Q: What does DFT-r2SCAN give for B2CSe in I-42d?
A: The crystallographic density D<sub>x</sub> is 4.742 g cm⁻³, the average nearest-neighbor distance is 1.775 Å, the unit-cell edge length a is 4.322 Å, the unit-cell edge length c is 8.442 Å and the avg. NN distance at the Se site (4 neighbors) is 2.094 Å.

Task: estimate the DFT-HSE06 result for cubic RhPdCuAl in F-43m (at 12 GPa).
Answer: frequency of the lowest Γ-point optical mode (negative values denote imaginary frequencies) 204.0 cm-1

Q: What does MACE-MPA-0 (machine-learned potential) give for rhombohedral RbTaO<sub>3</sub> in R-3?
A: The elastic tensor component C<sub>44</sub> is 19.35 GPa, the Poisson's ratio from the Hill-averaged bulk and shear moduli is 0.289, the speed of sound (longitudinal, polycrystalline) is 4.068 km s⁻¹, the polycrystalline shear wave velocity is 2.215 km s⁻¹ and the θ<sub>D</sub> from the mean sound velocity is 286.0 K.

Q: What does DFT-PBEsol give for rhombohedral LiCa<sub>2</sub>AgBr<sub>6</sub> in R3 (+4.5% uniaxial strain along [1-100])?
A: The frequency of the lowest Γ-point optical mode (negative values denote imaginary frequencies) is 40.36 cm-1.